Computed values

PBE+U+D3(BJ)-ATM predicts that Sn3ZnO4 in I4mm, no. 107 (remark: without LO-TO splitting) has a top optical phonon of 553 cm⁻¹.

LDA predicts that Ti3Sn in Pm-3m has a density of states within about 0.2 eV of the Fermi level of 1.454 states/eV per atom and a mean Fermi velocity of 1.862 10⁵ m/s.